DFT results

- TaRh (P4/nmm): PBEsol ΔHf -0.39 eV atom⁻¹
- ScRbC₂S₆ (R-3): LDA (remark: doubtful: it includes the strain energy of another functional's geometry) ΔHf -0.50 eV atom⁻¹
- Na₂KBP₂ (I4/mmm): PBEsol ΔHf -0.30 eV atom⁻¹
- BaRuFeO6 (P312): HSE06 (remark: doubtful: it includes the strain energy of another functional's geometry) ΔHf -1.48 eV atom⁻¹
- ZrCaCl₆ (Fm-3m): r²SCAN ΔHf -2.28 eV atom⁻¹
- V6Mn4CoPd (I4/mmm): PBEsol ΔHf -0.20 eV atom⁻¹
- GaAlCaSe₄ (Ama2): MS2 (remark: doubtful: it includes the strain energy of another functional's geometry) ΔHf -1.19 eV atom⁻¹
- CsPH₂ (Imm2): LDA (remark: doubtful: it includes the strain energy of another functional's geometry) ΔHf -0.33 eV atom⁻¹
- Ir₄ZrHf₃Ca₂ (C222): PET-OMAD-S (machine-learned potential) ΔHf -0.70 eV atom⁻¹
- Zr₂Se (P6₃/mmc): PBEsol ΔHf -0.93 eV atom⁻¹
- Zn₃Rh₃Ir₃V₂Ta (Imm2): HSE06 ΔHf -0.65 eV atom⁻¹
- Pt₃AlLa₄Ge₄ (C2): r²SCAN ΔHf -1.10 eV atom⁻¹
- W₃TaSe₇Te (P3m1): HSE06+D3(BJ) ΔHf -0.63 eV atom⁻¹
- TiTaSi₂As₂ (P4mm): r²SCAN ΔHf -0.62 eV atom⁻¹
- ordered InAs₀.₄Sb₀.₆ (R3m): AM05 (remark: doubtful: it includes the strain energy of another functional's geometry) ΔHf -0.12 eV atom⁻¹
- Mg₃AsBr₃ (Pm): PET-OMAD-S+D3(BJ) (machine-learned potential) (remark: doubtful: it relaxed to a cell whose proportions differ from the given one's by over 8%) ΔHf -1.18 eV atom⁻¹
- AlGa₂Pt₂ (P-3m1): PBEsol ΔHf -0.74 eV atom⁻¹
- L12 Cu3Al (Pm-3m): PBEsol ΔHf -0.19 eV atom⁻¹; vs lab value: Cu3Al (phase not stated): formation enthalpy -16.8 kcal/mol (298 K)
- Rb3K2AgBiSb (R3m): r²SCAN ΔHf -0.50 eV atom⁻¹
- Ni6InSn5 (R32): r²SCAN ΔHf -0.19 eV atom⁻¹
- Zr2AuAl2 (P4/mbm): PBEsol ΔHf -0.60 eV atom⁻¹
- ruthenium monosilicide (F-43m): LDA ΔHf 0.41 eV atom⁻¹; vs lab value: RuSi (phase not stated): formation enthalpy -67 kJ/mol, or -0.347 eV/atom (298 K)
- Ru₂TiP₂ (I4/mmm): PBEsol ΔHf -0.74 eV atom⁻¹
- MnInGaTe4 (I-4): PBEsol (remark: not the ground state) ΔHf -0.19 eV atom⁻¹